1. amorphous phase of In-Ga-Zn-O with 3:2:1 cation stoichiometry, O atom (bonded to 2 In and 2 Ga at 1.93 to 2.46 Å), pristine structure from quench run 8: r2SCAN with semicore states (remark: such values missed their lab check; a learned potential made the glass) ¹⁷O NMR quadrupolar coupling parameter C_Q 2.76 MHz
2. glassy Ga2O3, O atom (bonded to 3 Ga at 1.84 to 2.18 Å), pristine structure from quench run 8: r2SCAN with semicore states (remark: such values missed their lab check; a learned potential made the glass) ¹⁷O NMR quadrupolar coupling parameter C_Q 5.53 MHz
3. amorphous gallium zinc oxide with an atomic Ga:Zn ratio of 5:1, O atom (bonded to 3 Ga; to 4 Ga without the defect; 3.94 Å from the defect) at two interstitial H from a split H2 (charge 0; as one H on metal and a hydroxyl; the metals nearest to either H are Ga at 1.6 Å, Ga at 2.4 Å, Ga at 2.5 Å, Zn at 2.8 Å and Ga at 3.0 Å): r²SCAN (remark: such values missed their lab check; a learned potential made the glass) ¹⁷O NMR quadrupolar coupling parameter C_Q 4.25 MHz, asymmetry parameter η of the electric field gradient tensor 0.09
4. reduced-density amorphous InGaZnO4 (ρ = 5.24 g cm⁻³), O atom (bonded to 1 In, 2 Ga and 1 Zn; 3.69 Å from the defect) at an O vacancy with one H 2.4 Å away (charge -1; as H on metal; the missing O was bonded to 1 Ga and 2 Zn; the metals nearest to the vacant site are Zn at 1.5 Å, Ga at 1.6 Å, Zn at 1.6 Å, Zn at 3.5 Å and Ga at 3.6 Å): r²SCAN (remark: such values missed their lab check; a learned potential made the glass; metals trap two of the electrons, and in HSE06 such forms are almost never as stable as charge +1) ¹⁷O NMR quadrupolar coupling parameter C_Q 3.86 MHz, asymmetry parameter η of the electric field gradient tensor 0.61
5. amorphous indium gallium oxide with an atomic In:Ga ratio of 1:2, O atom (bonded to 1 In and 2 Ga; 3.83 Å from the defect) at interstitial H (charge -1; as a hydroxyl; nearest metals Ga at 2.5 Å, Ga at 2.6 Å, In at 2.6 Å, Ga at 2.8 Å and In at 2.8 Å): LAK on r2SCAN geometries (remark: such values missed their lab check; a learned potential made the glass; metals trap two of the electrons, and in HSE06 such forms are almost never as stable as charge +1; includes a lasting rearrangement of the glass) ¹⁷O NMR quadrupolar coupling parameter C_Q 4.98 MHz
6. amorphous indium gallium oxide with an atomic In:Ga ratio of 2:1, O atom (bonded to 1 In and 2 Ga; 3.56 Å from the defect) at interstitial H (charge +1; as a hydroxyl; nearest metals In at 2.5 Å, In at 2.6 Å, In at 2.7 Å, In at 2.7 Å and Ga at 3.2 Å): r²SCAN (remark: such values missed their lab check; a learned potential made the glass) ¹⁷O NMR quadrupolar coupling parameter C_Q 5.20 MHz, asymmetry parameter η of the electric field gradient tensor 0.17
7. amorphous indium zinc oxide with an atomic In:Zn ratio of 1:5, O atom (bonded to 1 In and 3 Zn; 3.49 Å from the defect) at an O vacancy holding one H (charge +1; as H on metal; the missing O was bonded to 2 In and 2 Zn; nearest metals Zn at 2.0 Å, In at 2.2 Å, Zn at 2.3 Å, In at 2.4 Å and In at 2.8 Å): LAK on r2SCAN geometries (remark: such values missed their lab check; a learned potential made the glass) ¹⁷O NMR quadrupolar coupling parameter C_Q 3.01 MHz
8. amorphous indium zinc oxide with an atomic In:Zn ratio of 1:2, O atom (bonded to 1 In and 2 Zn; 3.86 Å from the defect) at interstitial H (charge -1; as a hydroxyl; nearest metals Zn at 2.3 Å, In at 2.4 Å, Zn at 2.5 Å, Zn at 2.6 Å and In at 3.1 Å): HSE06 on r2SCAN geometries (remark: such values missed their lab check; a learned potential made the glass; it may ionize in a larger cell; metals trap two of the electrons, and in HSE06 such forms are almost never as stable as charge +1; includes a lasting rearrangement of the glass) ¹⁷O NMR quadrupolar coupling parameter C_Q 4.33 MHz
9. amorphous indium gallium oxide with an atomic In:Ga ratio of 1:1, O atom (bonded to 1 In and 2 Ga; to 2 In and 1 Ga without the defect; 1.79 Å from the defect) at an O vacancy (charge +2; the missing O was bonded to 1 In and 2 Ga; nearest metals Ga at 2.1 Å, In at 2.3 Å, Ga at 2.4 Å, Ga at 3.0 Å and In at 3.5 Å): LAK on r2SCAN geometries (remark: such values missed their lab check; a learned potential made the glass) ¹⁷O NMR quadrupolar coupling parameter C_Q 4.67 MHz
10. amorphous In-Ga-Zn oxide (In:Ga:Zn = 2:3:1), O atom (bonded to 1 In, 1 Ga and 1 Zn; 2.59 Å from the defect) at interstitial H (charge -1; as H on metal; nearest metals Ga at 1.6 Å, In at 2.0 Å, Zn at 3.0 Å, Ga at 3.1 Å and In at 3.5 Å): LAK on r2SCAN geometries (remark: such values missed their lab check; a learned potential made the glass; usually not the lowest form at this charge; includes a lasting rearrangement of the glass) ¹⁷O NMR quadrupolar coupling parameter C_Q 4.19 MHz
11. amorphous gallium zinc oxide with an atomic Ga:Zn ratio of 1:5, O atom (bonded to 4 Zn at 1.93 to 2.04 Å), pristine structure from quench run 7: r2SCAN with semicore states (remark: such values missed their lab check; a learned potential made the glass) ¹⁷O NMR quadrupolar coupling parameter C_Q 2.47 MHz
12. amorphous Ga-Zn oxide (Ga:Zn = 1:2), O atom (bonded to 4 Zn at 1.91 to 2.00 Å), defect-free, quenched sample 3: r2SCAN with semicore states (remark: such values missed their lab check; a learned potential made the glass) ¹⁷O NMR quadrupolar coupling parameter C_Q 1.53 MHz
13. amorphous indium gallium oxide with an atomic In:Ga ratio of 1:5, O atom (bonded to 3 Ga; 2.72 Å from the defect) at an O vacancy holding one H (charge -1; as H on metal; the missing O was bonded to 3 Ga; nearest metals Ga at 1.7 Å, Ga at 1.8 Å, Ga at 2.2 Å, In at 3.2 Å and Ga at 3.4 Å): LAK on r2SCAN geometries (remark: such values missed their lab check; a learned potential made the glass; metals trap two of the electrons, and in HSE06 such forms are almost never as stable as charge +1) ¹⁷O NMR quadrupolar coupling parameter C_Q 5.86 MHz
14. amorphous Ga-Zn oxide (Ga:Zn = 2:1), O atom (bonded to 2 Ga and 1 Zn; 2.93 Å from the defect) at an O vacancy holding one H (charge -1; as H on metal; the missing O was bonded to 2 Ga and 2 Zn; nearest metals Ga at 1.6 Å, Ga at 2.1 Å, Zn at 2.4 Å, Zn at 3.3 Å and Zn at 3.4 Å): LAK on r2SCAN geometries (remark: such values missed their lab check; a learned potential made the glass; metals trap two of the electrons; includes a lasting rearrangement of the glass) ¹⁷O NMR quadrupolar coupling parameter C_Q 5.22 MHz
15. amorphous phase of In-Ga-Zn-O with 1:4:1 cation stoichiometry, O atom (neighbours Ga at 1.83 Å (which has 4 O), Zn at 1.95 Å (4 O), Ga at 1.96 Å (3 O); 2.96 Å from the defect) at an O vacancy with one H 2.0 Å away (charge -1; as H on metal; the missing O was bonded to 1 In and 2 Ga; the metals nearest to the vacant site are Ga at 1.5 Å, In at 1.6 Å, Ga at 2.3 Å, Ga at 3.3 Å and Zn at 3.6 Å): LAK on r2SCAN geometries (remark: such values missed their lab check; a learned potential made the glass; metals trap two of the electrons, and in HSE06 such forms are almost never as stable as charge +1) ¹⁷O NMR quadrupolar coupling parameter C_Q 5.90 MHz, asymmetry parameter η of the electric field gradient tensor 0.50
16. amorphous In-Zn oxide (In:Zn = 2:1), O atom (bonded to 3 In and 1 Zn; 3.19 Å from the defect) at an O vacancy (charge 0; the missing O was bonded to 3 In and 1 Zn; nearest metals In at 2.0 Å, In at 2.1 Å, In at 2.5 Å, Zn at 2.8 Å and In at 3.0 Å): r²SCAN (remark: such values missed their lab check; a learned potential made the glass; it may ionize in a larger cell) ¹⁷O NMR quadrupolar coupling parameter C_Q 1.77 MHz, asymmetry parameter η of the electric field gradient tensor 0.71
17. amorphous phase of In-Ga-Zn-O with 1:2:1 cation stoichiometry, O atom (bonded to 1 In, 1 Ga and 1 Zn; to 3 Ga without the defect; 2.73 Å from the defect) at interstitial H (charge -1; as H on metal; nearest metals Ga at 1.5 Å, Ga at 2.6 Å, Ga at 2.8 Å, Ga at 3.4 Å and Zn at 3.4 Å): r²SCAN (remark: such values missed their lab check; a learned potential made the glass; usually not the lowest form at this charge; includes a lasting rearrangement of the glass) ¹⁷O NMR quadrupolar coupling parameter C_Q -3.35 MHz, asymmetry parameter η of the electric field gradient tensor 0.68
18. amorphous gallium zinc oxide with an atomic Ga:Zn ratio of 1:1, O atom (bonded to 1 Ga and 2 Zn; 3.34 Å from the defect) (the lower in coupling of 2 such) at an O vacancy (charge 0; the missing O was bonded to 1 Ga and 3 Zn; nearest metals Zn at 1.5 Å, Zn at 1.6 Å, Zn at 1.9 Å, Ga at 1.9 Å and Zn at 3.7 Å): r²SCAN (remark: such values missed their lab check; a learned potential made the glass) ¹⁷O NMR quadrupolar coupling parameter C_Q 5.15 MHz, asymmetry parameter η of the electric field gradient tensor 0.53
19. amorphous indium zinc oxide with an atomic In:Zn ratio of 5:1, O atom (bonded to 4 In; 3.31 Å from the defect) at interstitial H (charge -1; as H on metal; nearest metals Zn at 1.8 Å, In at 2.0 Å, In at 3.3 Å, In at 3.3 Å and In at 3.4 Å): LAK on r2SCAN geometries (remark: such values missed their lab check; a learned potential made the glass; usually not the lowest form at this charge) ¹⁷O NMR quadrupolar coupling parameter C_Q -1.82 MHz
20. amorphous phase of In-Ga-Zn-O with 3:1:1 cation stoichiometry, O atom (neighbours Ga at 1.89 Å (which has 4 O), Ga at 1.89 Å (4 O), In at 2.21 Å (5 O); 2.49 Å from the defect) at interstitial H (charge -1; as H on metal; nearest metals In at 1.7 Å, Ga at 2.4 Å, Ga at 2.9 Å, In at 2.9 Å and In at 3.2 Å): HSE06 on r2SCAN geometries (remark: such values missed their lab check; a learned potential made the glass; usually not the lowest form at this charge) ¹⁷O NMR quadrupolar coupling parameter C_Q 5.40 MHz, asymmetry parameter η of the electric field gradient tensor 0.81